Compound  Space group  Functional  Average volume per atom [Å³/atom]
Si6Zr  C2/m, No. 12  DFT (r2SCAN)  20
Co4FeGa  C2/m, No. 12  DFT (r2SCAN)  11
Cu2TiO5  Cmcm  DFT (r2SCAN)  11
P4Pt3  P21/c, No. 14  r²SCAN+rVV10  15